DFT results

compound, case, functional, remark, result
amorphous InGaZnO4 surface with 6.9 OH groups per nm², "band of the antisymmetric N-C stretch of CH2 bonded to C and N (mixed with the rock of CH3 bonded to C; one mode per cell) at the reacting site before the step O-SiH2(NEt2)* + H2O → O-SiH2(OH)* + HNEt2 (earlier: SiH2(NEt2)2 binds at O-H and loses NEt2 as HNEt2), 1.2 nm² supercell", PBEsol, "one small patch, and a learned potential made the glass", ⟨d⟩ of the stretching bonds 1.470 Å
HfO2/SiO2 on (001) Si0.75Ge0.25 coherently strained to silicon, added C atom (bonded to 1 H at 1.11 Å and 3 Si at 1.96 to 1.97 Å; 2.8 Å into the Si0.75Ge0.25 from the Si0.75Ge0.25/SiO2 interface at the channel's upper face) at C on Si's site with added H (charge 0; spin moment 1 μB; 3.1 Å into the Si0.75Ge0.25 from the Si0.75Ge0.25/SiO2 interface at the channel's upper face) in a stack, HSE06 ΔSCF, atoms' shifts narrowly missed their lab check; one small model of the interface; the alloy is an ordered stand-in; the mean of any spin-split line, "C 1s line position on the binding-energy scale (Si0.75Ge0.25 VBM at zero, calibrated to one measured line) 283.66 eV"
substitutional Cu at the Ni site 4.3 Å below the Al-terminated NiAl(100) surface, -, r²SCAN+rVV10 on rescaled rev-vdW-DF2 geometries, the same calculation in rev-vdW-DF2 missed its lab check on pure metals; the clean slab may be magnetic, substitution energy of Cu for Ni relative to solid Cu and ferromagnetic bulk Ni 0.87 eV
aqueous reaction of OH⁻ and N(CH3)4⁺ with Si(NH2)F2-N(SiH3)2 (a model cluster for Si3N4) that breaks the Si–N bond, "microsolvated by 3 additional H2O, c(preassociated etchant) = 1 mol/L, associative path", LC-ωPBE-D3(BJ)/SMD//B3LYP-D4, this method missed its lab check, "G(TS4) − G(separated reactants) for Si-N cleavage at 25 °C 6.4 kJ/mol; relative free energy of the product complex (PC) at 25 °C, with the sum of the isolated reactants set to zero -76.8 kJ/mol"
the gas-phase silylation NbBr5 + SiHCl3 → Nb(SiCl3)Br4 + HBr, -, PBE0-D3(BJ)//ωB97X-D3(BJ), not checked against measurements; an atom bridges the metal and another atom in the product, molar reaction enthalpy ΔrH at T = 298 K 87.3 kJ/mol
amorphous Ga-Zn-O with Ga:Zn = 5:1, "O atom (bonded to 2 Ga and 1 Zn; 3.97 Å from the defect) at an O vacancy holding two H (charge 0; as two H on metals; the missing O was bonded to 3 Ga; nearest metals Ga at 1.7 Å, Ga at 1.9 Å, Ga at 2.0 Å, Ga at 3.2 Å and Zn at 3.2 Å)", r2SCAN, not checked against measurements; a learned potential made the glass; includes a lasting rearrangement of the glass; with the core hole its sign may differ, "initial-state O 1s core-level binding energy shift relative to the O average in the defect-free film 0.02 eV; initial-state contribution to the O 1s binding energy shift, referenced to the same atom with no defect present -0.14 eV"
"Si(100)-(2×1), with one H on each dimer atom", "band of the Si-H stretch of SiH bonded to three Si (5 modes per cell) at the reacting site before the step Si-H* + MoOCl4 → Si-MoOCl3* + HCl, 1.2 nm² cell", rev-vdW-DF2, -, ⟨d⟩ of the stretching bonds 1.505 Å
AlP (space group F-43m) doped with 7.6×10²⁰ cm⁻³ Si occupying 3.12% of the Al sublattice, "periodically doped with neutral impurities, r2SCAN cell parameters from before doping, excluding SOC", r2SCAN, the same calculation in HSE06 missed its lab check, Fermi level position above the VBM 2.232 eV; electron optical effective mass 0.443 m₀; bare free-carrier plasmon energy 1.54 eV